Relaxed structures from a DFT study of the aqueous equilibrium [Zr(OH)4(H2O)2] + C8H6O4 ⇌ [Zr(C8H4O4)(OH)2(H2O)3] + H2O; ligand, in any protonation state: phthalate

They can include metastable forms and fragments. Learned potentials proposed many of the starting structures.

A dissolved species (8 C, 12 H, 9 O and 1 Zr atoms, singlet), relaxed in B3LYP-D4 in a continuum of water:
30
pbc="F F F"
Zr 1.776 2.025 0.046
O -0.078 0.968 0.317
C -1.074 0.554 -0.393
O -1.541 1.21 -1.344
C -1.655 -0.775 -0.021
C -2.889 -1.158 -0.568
C -3.47 -2.38 -0.23
C -2.822 -3.235 0.666
C -1.594 -2.866 1.222
C -1.003 -1.646 0.878
C 0.315 -1.297 1.506
O 1.357 -1.42 0.697
O 0.409 -0.977 2.682
H -3.394 -0.479 -1.256
H -4.433 -2.663 -0.662
H -3.273 -4.193 0.937
H -1.084 -3.533 1.922
O 0.391 3.018 -1.507
O 2.825 0.626 1.134
O 1.808 0.363 -1.648
O 3.233 2.92 -0.942
O 1.401 3.371 1.459
H 0.84 3.316 2.245
H 3.494 3.058 -1.862
H 3.791 0.562 1.108
H 1.613 -0.509 -1.258
H -0.429 2.456 -1.611
H 0.739 3.194 -2.395
H 2.093 -0.771 0.992
H 2.654 0.261 -2.113

A dissolved species (8 C, 10 H, 8 O and 1 Zr atoms, singlet), relaxed in B3LYP-D4 in a continuum of water:
27
pbc="F F F"
Zr 2.003 -1.147 0.33
O 0.81 0.043 1.605
C -0.309 0.671 1.772
O -0.56 1.318 2.794
C -1.313 0.631 0.647
C -1.954 1.841 0.337
C -2.892 1.919 -0.693
C -3.235 0.766 -1.403
C -2.636 -0.452 -1.078
C -1.657 -0.533 -0.077
C -1.09 -1.912 0.172
O 0.181 -2.091 -0.025
O -1.848 -2.834 0.477
H -1.699 2.734 0.911
H -3.359 2.877 -0.933
H -3.977 0.81 -2.204
H -2.921 -1.359 -1.616
O 3.568 0.434 0.812
O 1.324 0.473 -1.233
O 2.737 -2.382 1.692
O 3.016 -1.78 -1.243
H 4.142 0.744 0.091
H 3.28 1.228 1.295
H 0.809 1.254 -0.974
H 1.954 0.771 -1.909
H 2.534 -2.463 2.634
H 3.093 -1.561 -2.18

A dissolved species (8 C, 14 H, 10 O and 1 Zr atoms, singlet), relaxed in B3LYP-D4 in a continuum of water:
33
pbc="F F F"
Zr -0.356 -0.146 2.377
O 0.542 0.404 0.453
C 0.331 1.292 -0.452
O -0.074 2.447 -0.181
C 0.56 0.915 -1.884
C 0.555 1.941 -2.846
C 0.733 1.662 -4.199
C 0.917 0.338 -4.612
C 0.933 -0.69 -3.668
C 0.752 -0.419 -2.304
C 0.803 -1.604 -1.365
O -0.297 -2.03 -0.87
O 1.915 -2.133 -1.167
H 0.412 2.97 -2.515
H 0.727 2.473 -4.93
H 1.055 0.105 -5.671
H 1.083 -1.723 -3.991
O 0.305 -2.142 1.638
O -1.176 1.952 2.094
O -1.923 -0.545 0.685
O 0.23 -1.535 4.18
O 1.17 0.842 3.228
O -1.981 -0.262 3.543
H -2.696 -1.066 0.952
H -0.195 -1.267 5.012
H -0.783 2.329 1.242
H 0.085 -2.934 2.154
H -2.829 0.145 3.316
H 1.556 1.619 2.797
H -2.14 2.008 2.004
H -1.487 -1.038 -0.06
H 1.181 -1.589 4.373
H 0.092 -2.318 0.666

A dissolved species (8 C, 12 H, 9 O and 1 Zr atoms, singlet), relaxed in B3LYP-D4 in a continuum of water:
30
pbc="F F F"
Zr 0.528 0.142 2.006
O 0.374 1.289 0.126
C 0.827 0.839 -0.996
O 2.017 0.938 -1.341
C -0.156 0.168 -1.92
C -0.355 0.732 -3.186
C -1.271 0.17 -4.079
C -1.989 -0.974 -3.717
C -1.789 -1.55 -2.463
C -0.877 -0.993 -1.553
C -0.69 -1.658 -0.223
O 0.369 -1.325 0.454
O -1.521 -2.467 0.218
H 0.205 1.627 -3.467
H -1.422 0.627 -5.059
H -2.701 -1.421 -4.415
H -2.334 -2.45 -2.178
O 2.699 0.011 1.161
O -0.841 -1.581 2.786
O 1.498 -0.369 3.683
O -1.134 1.11 2.58
O 1.502 2.197 2.521
H 2.779 0.413 0.265
H 3.383 0.427 1.71
H -1.245 -2.087 2.042
H -1.57 -1.304 3.365
H 2.369 -0.032 3.938
H -1.22 2.068 2.471
H 1.301 2.9 1.88
H 1.267 2.555 3.393

A dissolved species with 12 outer waters (8 C, 36 H, 21 O and 1 Zr atoms, singlet), relaxed in B3LYP-D4 in a continuum of water:
66
pbc="F F F"
Zr -0.373 -0.33 0.432
O -0.736 0.521 -1.612
C -0.113 0.138 -2.672
O 0.998 0.604 -3
C -0.777 -0.874 -3.563
C -0.9 -0.546 -4.919
C -1.547 -1.41 -5.805
C -2.067 -2.622 -5.343
C -1.941 -2.962 -3.995
C -1.299 -2.102 -3.093
C -1.159 -2.537 -1.665
O -0.231 -1.958 -0.97
O -1.905 -3.403 -1.18
H -0.499 0.404 -5.277
H -1.642 -1.136 -6.858
H -2.567 -3.306 -6.032
H -2.329 -3.914 -3.63
O 1.801 -0.375 -0.297
O -1.607 -2.092 1.276
O 0.542 -0.64 2.221
O -2.129 0.575 0.913
O 0.367 1.757 0.694
H 1.954 -0.095 -1.216
H 2.511 0.07 0.265
H -1.794 -2.76 0.578
H -2.486 -1.851 1.668
H 1.157 0.023 2.601
H -2.298 1.526 0.719
H 0.883 2.232 -0.008
H 0.216 2.328 1.486
O -0.031 2.971 3.06
H -0.819 2.449 3.381
H -0.205 3.903 3.258
O 2.06 -2.894 2.226
H 1.868 -3.374 3.045
H 1.467 -2.098 2.245
O 4.569 -1.832 2.003
H 3.688 -2.264 2.146
H 5.007 -1.855 2.867
O 2.604 -0.709 -4.855
H 3.489 -0.648 -4.467
H 2.021 -0.246 -4.212
O 1.627 2.83 -1.417
H 1.502 2.06 -2.022
H 2.585 2.961 -1.353
O -3.991 -1.024 1.984
H -3.467 -0.283 1.58
H -4.092 -0.779 2.916
O 3.686 0.649 1.213
H 4.086 -0.199 1.527
H 3.205 0.997 1.997
O 2.143 1.359 3.406
H 2.436 1.254 4.323
H 1.438 2.048 3.415
O -0.898 -1.056 4.483
H -0.354 -0.987 3.655
H -0.258 -1.007 5.208
O -2.068 1.329 3.652
H -2.137 1.032 2.717
H -1.689 0.54 4.105
O -1.251 3.284 -1.823
H -0.34 3.609 -1.725
H -1.138 2.311 -1.773
O -2.616 3.3 0.556
H -2.049 3.68 1.245
H -2.108 3.421 -0.284

A dissolved species with 12 outer waters (8 C, 36 H, 21 O and 1 Zr atoms, singlet), relaxed in B3LYP-D4 in a continuum of water:
66
pbc="F F F"
Zr -0.909 -0.198 0.308
O -0.731 0.782 -1.679
C -0.133 0.328 -2.726
O 1.086 0.489 -2.926
C -0.962 -0.406 -3.745
C -0.758 -0.081 -5.093
C -1.521 -0.681 -6.097
C -2.495 -1.626 -5.761
C -2.702 -1.962 -4.422
C -1.945 -1.366 -3.404
C -2.19 -1.814 -1.991
O -1.188 -1.73 -1.17
O -3.299 -2.244 -1.641
H -0.003 0.663 -5.351
H -1.353 -0.41 -7.141
H -3.09 -2.105 -6.541
H -3.448 -2.712 -4.155
O 1.227 -0.878 -0.259
O -2.644 -1.538 1.03
O -0.31 -0.78 2.177
O -2.409 1.139 0.533
O 0.337 1.582 0.798
H 1.516 -0.635 -1.157
H 1.994 -0.638 0.35
H -3.134 -1.899 0.259
H -3.293 -1.053 1.604
H 0.538 -0.473 2.557
H -2.292 2.028 0.15
H 1.042 1.929 0.187
H 0.347 2.018 1.682
O 3.942 -3.037 1.484
H 4.007 -3.393 2.383
H 3.064 -3.352 1.143
O 3.282 -0.397 1.297
H 2.896 -0.098 2.155
H 3.608 -1.321 1.444
O 1.957 0.357 3.538
H 1.457 1.202 3.615
H 2.165 0.079 4.442
O 4.519 1.479 -0.239
H 4.172 0.794 0.386
H 5.016 2.102 0.313
O 0.174 2.428 3.37
H 0.122 3.324 3.735
H -0.6 1.926 3.725
O -4.069 0.287 2.477
H -3.613 0.797 1.76
H -3.429 0.365 3.217
O 0.656 4.721 -0.844
H 1.241 3.932 -0.929
H 0.766 5.012 0.074
O -1.752 0.571 4.057
H -1.626 0.162 4.927
H -1.277 -0.02 3.414
O -0.243 -3.454 2.603
H 0.214 -3.595 3.446
H -0.308 -2.466 2.505
O 2.067 2.355 -1.066
H 2.99 2.103 -0.812
H 1.782 1.711 -1.756
O 1.481 -3.652 0.439
H 1.331 -2.764 0.056
H 0.873 -3.674 1.216
O -1.77 3.367 -1.277
H -1.405 2.521 -1.602
H -0.968 3.901 -1.075

A dissolved species with 12 outer waters (8 C, 34 H, 20 O and 1 Zr atoms, singlet), relaxed in B3LYP-D4 in a continuum of water:
63
pbc="F F F"
Zr -0.177 -1.175 -0.664
O -1.281 -0.159 0.877
C -2.245 0.642 1.126
O -2.542 0.98 2.294
C -3.007 1.246 -0.02
C -3.271 2.623 0.064
C -3.939 3.291 -0.962
C -4.398 2.572 -2.069
C -4.187 1.195 -2.139
C -3.473 0.52 -1.137
C -3.323 -0.973 -1.322
O -2.126 -1.464 -1.374
O -4.332 -1.665 -1.479
H -2.927 3.173 0.941
H -4.109 4.367 -0.89
H -4.933 3.081 -2.875
H -4.572 0.627 -2.989
O 1.583 -0.176 0.357
O -0.189 0.961 -1.582
O 0.076 -2.806 0.446
O 0.67 -1.76 -2.35
H 2.393 -0.121 -0.233
H 1.358 0.77 0.586
H -0.089 1.628 -0.867
H 0.59 1.125 -2.178
H -0.005 -2.788 1.434
H 0.717 -1.398 -3.266
O -0.672 2.953 2.906
H -1.365 2.259 2.891
H -0.245 2.89 3.773
O 3.621 -0.105 -1.34
H 3.64 -1.075 -1.585
H 4.513 0.128 -1.04
O 2.656 -3.718 0.578
H 2.932 -3.083 1.272
H 1.7 -3.488 0.454
O 3.248 -2.677 -1.936
H 3.165 -3.1 -1.049
H 2.314 -2.444 -2.157
O 0.18 -2.641 3.18
H 1.088 -2.275 3.112
H -0.366 -1.903 3.541
O -1.425 5.401 1.761
H -1.671 5.156 0.857
H -1.189 4.548 2.187
O 0.742 2.348 0.649
H 1.389 3.054 0.495
H 0.276 2.585 1.489
O 2.701 -1.632 2.469
H 3.355 -1.136 2.982
H 2.348 -1.005 1.799
O 2.043 1.3 -3.078
H 2.723 0.868 -2.505
H 2.373 2.19 -3.273
O 2.824 -6.3 1.543
H 2.776 -5.381 1.184
H 3.354 -6.788 0.895
O -1.365 -0.592 4.245
H -1.752 -0.011 3.546
H -0.815 -0.002 4.782
O 1.024 -0.582 -4.806
H 1.411 0.194 -4.339
H 0.206 -0.252 -5.209

A dissolved species with 12 outer waters (8 C, 34 H, 20 O and 1 Zr atoms, singlet), relaxed in B3LYP-D4 in a continuum of water:
63
pbc="F F F"
Zr -0.219 -0.655 0.474
O -1.61 0.483 1.692
C -2.407 1.489 1.519
O -2.228 2.576 2.093
C -3.568 1.309 0.588
C -4.317 2.445 0.239
C -5.41 2.354 -0.62
C -5.787 1.108 -1.13
C -5.067 -0.036 -0.777
C -3.951 0.053 0.066
C -3.245 -1.245 0.362
O -2.075 -1.411 -0.204
O -3.798 -2.118 1.023
H -4.024 3.411 0.652
H -5.972 3.252 -0.886
H -6.647 1.022 -1.799
H -5.367 -1.011 -1.166
O 1.269 0.731 1.356
O -0.5 1.177 -0.908
O 0.133 -2.034 1.884
O 0.836 -1.402 -1.018
H 2.179 0.803 0.944
H 0.964 1.669 1.578
H -0.889 0.915 -1.79
H 0.378 1.569 -1.14
H -0.212 -1.852 2.782
H 0.99 -1 -1.907
O -0.826 -0.634 4.243
H -1.171 -0.109 3.495
H 0.104 -0.334 4.332
O 1.484 -0.174 -3.417
H 1.809 0.622 -2.941
H 2.278 -0.73 -3.612
O 2.012 1.946 -1.718
H 2.277 2.844 -1.967
H 2.69 1.626 -1.079
O -1.253 0.398 -3.375
H -0.328 0.15 -3.585
H -1.716 -0.468 -3.281
O 3.053 -3.004 -1.259
H 2.207 -2.514 -1.115
H 3.658 -2.602 -0.596
O 4.433 -1.64 0.732
H 3.86 -1.896 1.509
H 5.347 -1.825 0.997
O 0.447 3.101 2.084
H 0.552 3.775 1.395
H -0.531 2.968 2.167
O 3.585 -1.925 -3.715
H 3.479 -2.342 -2.819
H 4.463 -1.516 -3.701
O 2.756 -2.293 2.721
H 2.707 -1.533 3.336
H 1.848 -2.302 2.33
O 1.905 0.067 4.035
H 1.735 0.379 3.12
H 2.342 0.806 4.485
O 3.661 0.889 0.234
H 4.255 1.497 0.699
H 4.035 -0.023 0.378
O -2.453 -2.054 -2.896
H -1.883 -2.779 -3.194
H -2.28 -1.972 -1.935

A dissolved species with 12 outer waters (8 C, 38 H, 22 O and 1 Zr atoms, singlet), relaxed in B3LYP-D4 in a continuum of water:
69
pbc="F F F"
Zr -0.601 -0.325 0.169
O -1.183 0.585 -1.898
C -0.786 0.219 -3.06
O 0.289 0.619 -3.561
C -1.669 -0.715 -3.84
C -1.778 -0.519 -5.223
C -2.627 -1.315 -5.995
C -3.375 -2.327 -5.387
C -3.273 -2.535 -4.009
C -2.424 -1.743 -3.225
C -2.316 -2.059 -1.758
O -1.151 -1.912 -1.217
O -3.307 -2.457 -1.123
H -1.202 0.281 -5.692
H -2.705 -1.143 -7.071
H -4.037 -2.958 -5.984
H -3.843 -3.333 -3.532
O 1.312 -0.352 -1.082
O -1.883 -1.869 1.335
O 0.08 0.015 2.089
O -2.38 0.627 0.496
O 0.227 1.797 0.202
H 1.254 0.106 -1.943
H 2.145 -0.009 -0.639
H -2.6 -2.18 0.746
H -2.287 -1.59 2.203
H 0.042 -0.713 2.734
H -2.556 1.414 -0.051
H 0.471 2.31 -0.618
H -0.014 2.392 0.94
O 0.75 -2.312 0.731
H 0.468 -3.037 0.152
H 1.736 -2.254 0.628
O 3.371 -1.713 3.454
H 2.456 -2.032 3.618
H 3.536 -1.972 2.522
O 0.656 -2.457 3.497
H 0.191 -3.184 3.937
H 0.604 -2.646 2.534
O 1.031 2.941 -2.065
H 2.007 2.918 -1.954
H 0.82 2.193 -2.666
O 2.608 0.833 2.588
H 1.673 0.571 2.368
H 2.977 0.018 3.003
O -2.869 -1.108 3.716
H -2.944 -0.129 3.566
H -2.157 -1.214 4.365
O 3.48 -2.164 0.676
H 3.72 -1.289 0.301
H 3.984 -2.821 0.173
O -2.585 2.895 -1.443
H -1.999 2.175 -1.765
H -1.977 3.571 -1.109
O 3.529 0.524 0.056
H 3.257 0.777 0.976
H 3.723 1.353 -0.434
O -0.455 2.569 2.829
H -0.283 1.601 2.702
H 0.342 2.891 3.304
O 2.061 3.131 3.965
H 2.111 2.981 4.921
H 2.359 2.28 3.554
O -3.101 1.478 2.934
H -2.317 2.008 3.176
H -2.878 1.171 2.01
O 3.796 2.814 -1.504
H 4.107 3.618 -1.057
H 4.389 2.711 -2.267

A dissolved species with 12 outer waters (8 C, 38 H, 22 O and 1 Zr atoms, singlet), relaxed in B3LYP-D4 in a continuum of water:
69
pbc="F F F"
Zr 0.453 0.35 0.12
O -0.146 1.565 -1.627
C 0.238 1.41 -2.843
O 1.321 1.841 -3.279
C -0.704 0.681 -3.767
C -1.025 1.281 -4.99
C -1.934 0.676 -5.863
C -2.524 -0.545 -5.525
C -2.203 -1.157 -4.312
C -1.296 -0.559 -3.426
C -0.945 -1.279 -2.162
O 0.189 -0.987 -1.611
O -1.709 -2.125 -1.662
H -0.569 2.238 -5.251
H -2.18 1.162 -6.811
H -3.228 -1.025 -6.208
H -2.642 -2.121 -4.05
O 2.465 1.016 -0.829
O -0.425 -1.661 0.896
O 1.124 0.496 2.071
O -1.491 0.857 0.614
O 0.721 2.621 0.676
H 2.36 1.62 -1.592
H 3.034 1.442 -0.145
H -0.975 -2.048 0.183
H -1.008 -1.593 1.694
H 1.406 -0.351 2.485
H -1.6 1.082 1.554
H 0.094 3.276 0.259
H 0.653 2.748 1.634
O 2.145 -1.361 0.277
H 2.163 -1.743 1.191
H 3.035 -1.016 0.111
O -0.956 4.388 -0.467
H -1.772 3.838 -0.592
H -1.218 5.099 0.137
O -1.057 1.047 3.544
H -0.892 1.472 4.398
H -0.168 0.921 3.114
O -0.216 -3.299 3.977
H -0.372 -4.178 3.599
H -0.958 -2.745 3.647
O -2.982 2.591 -0.771
H -2.458 1.914 -0.257
H -3.778 2.75 -0.244
O -3.8 -0.631 1.03
H -3.003 -0.134 0.73
H -4.073 -1.162 0.248
O -2.098 -1.452 3.059
H -1.802 -0.557 3.351
H -2.844 -1.287 2.434
O 4.314 -1.908 4.317
H 4.759 -1.309 3.665
H 4.236 -1.385 5.129
O 5.403 -0.362 2.35
H 4.793 0.376 2.104
H 6.252 0.063 2.543
O 3.603 1.571 1.609
H 3.717 2.459 1.979
H 2.708 1.263 1.913
O -4.418 -1.987 -1.349
H -4.741 -2.896 -1.258
H -3.467 -2.079 -1.593
O 1.979 -2.018 2.886
H 2.762 -2.05 3.486
H 1.249 -2.536 3.3
O 2.394 -1.168 -3.399
H 1.663 -1.158 -2.748
H 2.442 -0.243 -3.686
